{"compound": "Ag4B4TeSSe6", "space_group": "P1", "method": "TPSS", "remark": "doubtful: it includes the strain energy of another functional's geometry", "heat of formation [eV/atom]": 0.0}
{"compound": "BiOS", "space_group": "I4/mmm", "method": "r2SCAN", "heat of formation [eV/atom]": -0.9}
{"compound": "TaTe2", "space_group": "R3m", "system": "2D form, 1 layer", "method": "r²SCAN+D3(BJ)", "heat of formation [eV/atom]": -0.3}
{"compound": "Cd5SeTe4", "space_group": "I-4", "method": "PBEsol", "heat of formation [eV/atom]": -0.4}
{"compound": "PdAuAl4", "space_group": "P4/mmm", "method": "PBEsol", "heat of formation [eV/atom]": -0.5}
{"compound": "Cd3Hg3SeTe5", "space_group": "P3m1", "method": "r2SCAN", "heat of formation [eV/atom]": -0.4}
{"compound": "SnGeSSe3", "space_group": "P21/m", "method": "r²SCAN+D3(BJ)-ATM", "heat of formation [eV/atom]": -0.3}
{"compound": "CoIrZr2", "space_group": "Cmcm", "method": "HSE06", "heat of formation [eV/atom]": -0.6}